Formula; Symmetry; Method; Remark; Result
AlB5N3As3; Amm2; OFR2; -; computed band gap 0.0 eV
InB3N4; Amm2; hybrid DFT (HSE06); doubtful: two programs disagree under PBEsol; mean electron mass 0.81 m_e